DFT results

Task: estimate the r²SCAN result for La$_{6}$RhPd$_{5}$ [Immm, No. 71].
Answer: volume 24.4 Å³/atom

Q: What does r2SCAN+rVV10 shifted to the HSE06 gap give for RbScIn2Cl6 [R-3]?
A: The refractive index at long wavelengths is 1.88, the electronic permittivity is 3.53, the refractive index at 589 nm is 1.94, the birefringence at long wavelengths is 0.029, the birefringence at 589 nm is 0.033 and the Abbe number is 20.

Task: estimate the r2SCAN+rVV10 result for La$_{2}$CuGaSe$_{5}$ [Cmc2$_{1}$, No. 36].
Answer: mean Bader basin volume (La) 21.4 Å³, mean Bader basin volume (Cu) 14.9 Å³, mean Bader basin volume (Ga) 14.0 Å³ and mean Bader basin volume (Se) 29.5 Å³

Task: estimate the r2SCAN+rVV10 result for RbKGeSe$_{2}$S [C2/m, No. 12].
Answer: distance to the next valence band 0.02 eV

Q: What does r²SCAN give for Cu2CdGeSe2S2 [C2]?
A: The formation energy is -0.47 eV/atom.

Q: What does r²SCAN give for FeCo$_{5}$Al$_{6}$ [Cmmm, No. 65]?
A: The elastic constant (C44) is 164 GPa, the elastic constant (C55) is 164 GPa and the elastic constant (C66) is 124 GPa.

Task: estimate the r²SCAN result for CrSbS [P2$_{1}$3, No. 198].
Answer: electrons per atom (filled shells, Cr 3d) 4.8, band centre from the valence band top (filled shells, Cr 3d) -1.81 eV, electrons per atom (filled shells, Sb 5s) 1.7, band centre from the valence band top (filled shells, Sb 5s) -8.66 eV, electrons per atom (filled shells, Sb 5p) 3.3 and band centre from the valence band top (filled shells, Sb 5p) -2.37 eV

Task: estimate the r²SCAN result for Hf$_{2}$NbFe$_{5}$B$_{2}$ [P4/mbm, No. 127].
Answer: nearest neighbours (Fe–B) 2.10 Å, nearest neighbours (Nb–Fe) 2.55 Å and nearest neighbours (Hf–B) 2.56 Å

Q: What does r²SCAN give for CaVSbO6 [P-31c]?
A: The distance to the next valence band is 0.00 eV.

Task: estimate the r²SCAN result for Ba$_{2}$Mg$_{5}$In$_{3}$ [P$\bar{4}$m2, No. 115].
Answer: width of hyperbolic range 0.00 eV and mean interband ε2 from 800 to 2500 nm 22

Q: What does r2SCAN+rVV10 give for MnGaCr$_{2}$Te$_{6}$ [R3, No. 146]?
A: The states at the Fermi level is 0.22 per eV per atom.

Q: What does HSE give for MgFe$_{4}$P$_{12}$O$_{36}$ [P1, No. 1]?
A: The sizes of the largest moments within atomic spheres (Fe) is 4.14 μB.